Simulation summary

Crystal; Space group; System; Functional; Remark; Result
BaSr4Ca; P4/mmm; (110) surface, 13.3 Å film; vdW-DF3-opt2; doubtful: the cells may differ in a second way, such as a distortion that only some of them made, so their differences needn't come from the stated change; workfunction 2.8 eV
CaCu4Al8; C2/m, no. 12; -; HSE; -; mean density of states in a window of roughly ±0.4 eV centred on EF 0.200 states/eV per atom